Calculated properties

compound  symmetry  functional  result
NiSi2  Cmce  r2SCAN  interband imaginary permittivity ε″ at 0.5 eV 55; interband imaginary permittivity ε″ at 0.75 eV 35; interband imaginary permittivity ε″ at 1 eV 33; interband imaginary permittivity ε″ at 1.25 eV 26; interband imaginary permittivity ε″ at 1.5 eV 19; interband imaginary permittivity ε″ at 2 eV 17
AuLa2Zn  Pmma  r2SCAN  interband imaginary permittivity ε″ at 0.5 eV 76; interband imaginary permittivity ε″ at 0.75 eV 40; interband imaginary permittivity ε″ at 1 eV 28; interband imaginary permittivity ε″ at 1.25 eV 26; interband imaginary permittivity ε″ at 1.5 eV 21; interband imaginary permittivity ε″ at 2 eV 20
Pd6PtRh  P4/mmm  r2SCAN  interband imaginary permittivity ε″ at 0.5 eV 133; interband imaginary permittivity ε″ at 0.75 eV 63; interband imaginary permittivity ε″ at 1 eV 45; interband imaginary permittivity ε″ at 1.25 eV 38; interband imaginary permittivity ε″ at 1.5 eV 31; interband imaginary permittivity ε″ at 2 eV 21
As2BaMg  Fmm2  r²SCAN+rVV10  interband imaginary permittivity ε″ at 3 eV 7.3; interband imaginary permittivity ε″ at 5 eV 11
CrAg7  Fm-3m  r2SCAN  interband imaginary permittivity ε″ at 3 eV 2.7; interband imaginary permittivity ε″ at 5 eV 4.6
BGeLa2Pt6  I4mm  r2SCAN  interband imaginary permittivity ε″ at 3 eV 15; interband imaginary permittivity ε″ at 5 eV 7.4
N5NbY4  I4  r2SCAN  interband imaginary permittivity ε″ at 0.5 eV 42; interband imaginary permittivity ε″ at 0.75 eV 11; interband imaginary permittivity ε″ at 1 eV 5.7; interband imaginary permittivity ε″ at 1.25 eV 3.0; interband imaginary permittivity ε″ at 1.5 eV 2.3; interband imaginary permittivity ε″ at 2 eV 2.1
CaMg8Ni4  I4/mmm  r2SCAN  interband imaginary permittivity ε″ at 0.5 eV 92; interband imaginary permittivity ε″ at 0.75 eV 41; interband imaginary permittivity ε″ at 1 eV 25; interband imaginary permittivity ε″ at 1.25 eV 19; interband imaginary permittivity ε″ at 1.5 eV 18; interband imaginary permittivity ε″ at 2 eV 17
Ag9In2Sr3  Immm  r2SCAN  interband imaginary permittivity ε″ at 3 eV 4.0; interband imaginary permittivity ε″ at 5 eV 3.6
Au5Pt  Cmmm  r2SCAN  interband imaginary permittivity ε″ at 0.5 eV 26; interband imaginary permittivity ε″ at 0.75 eV 55; interband imaginary permittivity ε″ at 1 eV 22; interband imaginary permittivity ε″ at 1.25 eV 16; interband imaginary permittivity ε″ at 1.5 eV 16; interband imaginary permittivity ε″ at 2 eV 14
As2Pt5Sr  Immm  r2SCAN  interband imaginary permittivity ε″ at 0.5 eV 66; interband imaginary permittivity ε″ at 0.75 eV 42; interband imaginary permittivity ε″ at 1 eV 27; interband imaginary permittivity ε″ at 1.25 eV 23; interband imaginary permittivity ε″ at 1.5 eV 19; interband imaginary permittivity ε″ at 2 eV 15
IrLaMgO6  P312  r2SCAN  interband imaginary permittivity ε″ at 0.5 eV 9.1; interband imaginary permittivity ε″ at 0.75 eV 0.80; interband imaginary permittivity ε″ at 1 eV 0.13; interband imaginary permittivity ε″ at 1.25 eV 1.4; interband imaginary permittivity ε″ at 1.5 eV 4.6; interband imaginary permittivity ε″ at 2 eV 7.3
AsNb4Ni  P4/mcc  r2SCAN  interband imaginary permittivity ε″ at 3 eV 20; interband imaginary permittivity ε″ at 5 eV 11
Ni12TaTi3  P4/mmm  r2SCAN  interband imaginary permittivity ε″ at 0.5 eV 3.0; interband imaginary permittivity ε″ at 0.75 eV 8.4; interband imaginary permittivity ε″ at 1 eV 15; interband imaginary permittivity ε″ at 1.25 eV 37; interband imaginary permittivity ε″ at 1.5 eV 44; interband imaginary permittivity ε″ at 2 eV 54
YCo2Ga2B  P4/mmm  r2SCAN  interband imaginary permittivity ε″ at 0.5 eV 48; interband imaginary permittivity ε″ at 0.75 eV 39; interband imaginary permittivity ε″ at 1 eV 22; interband imaginary permittivity ε″ at 1.25 eV 18; interband imaginary permittivity ε″ at 1.5 eV 15; interband imaginary permittivity ε″ at 2 eV 12
CaCuLaNi  Amm2  r2SCAN  interband imaginary permittivity ε″ at 0.5 eV 74; interband imaginary permittivity ε″ at 0.75 eV 46; interband imaginary permittivity ε″ at 1 eV 31; interband imaginary permittivity ε″ at 1.25 eV 23; interband imaginary permittivity ε″ at 1.5 eV 21; interband imaginary permittivity ε″ at 2 eV 16
Ba2PtRh  Amm2  r2SCAN  interband imaginary permittivity ε″ at 0.5 eV 6.4; interband imaginary permittivity ε″ at 0.75 eV 8.7; interband imaginary permittivity ε″ at 1 eV 10; interband imaginary permittivity ε″ at 1.25 eV 11; interband imaginary permittivity ε″ at 1.5 eV 13; interband imaginary permittivity ε″ at 2 eV 13
Ag6Au5Mg  C2/m  r2SCAN  interband imaginary permittivity ε″ at 3 eV 4.6; interband imaginary permittivity ε″ at 5 eV 4.3
B2C2Nd  P4/mbm  r2SCAN  interband imaginary permittivity ε″ at 3 eV 4.1; interband imaginary permittivity ε″ at 5 eV 4.8
ordered Na0.5Li0.5SnS2  Fmm2  r2SCAN  interband imaginary permittivity ε″ at 0.5 eV 11; interband imaginary permittivity ε″ at 0.75 eV 2.1; interband imaginary permittivity ε″ at 1 eV 0.80; interband imaginary permittivity ε″ at 1.25 eV 0.48; interband imaginary permittivity ε″ at 1.5 eV 1.0; interband imaginary permittivity ε″ at 2 eV 1.6
Ba2Zn2Al3  C2/m  r2SCAN  interband imaginary permittivity ε″ at 0.5 eV 46; interband imaginary permittivity ε″ at 0.75 eV 34; interband imaginary permittivity ε″ at 1 eV 26; interband imaginary permittivity ε″ at 1.25 eV 21; interband imaginary permittivity ε″ at 1.5 eV 16; interband imaginary permittivity ε″ at 2 eV 13
BaCaAu4  P6/mmm  r2SCAN  interband imaginary permittivity ε″ at 0.5 eV 45; interband imaginary permittivity ε″ at 0.75 eV 19; interband imaginary permittivity ε″ at 1 eV 7.0; interband imaginary permittivity ε″ at 1.25 eV 5.9; interband imaginary permittivity ε″ at 1.5 eV 10; interband imaginary permittivity ε″ at 2 eV 13
ZrCr5P3  P21/m  r2SCAN  interband imaginary permittivity ε″ at 3 eV 15; interband imaginary permittivity ε″ at 5 eV 9.5
AlPd3Zn3  R-3m  r2SCAN  interband imaginary permittivity ε″ at 0.5 eV 141; interband imaginary permittivity ε″ at 0.75 eV 108; interband imaginary permittivity ε″ at 1 eV 38; interband imaginary permittivity ε″ at 1.25 eV 23; interband imaginary permittivity ε″ at 1.5 eV 15; interband imaginary permittivity ε″ at 2 eV 7.3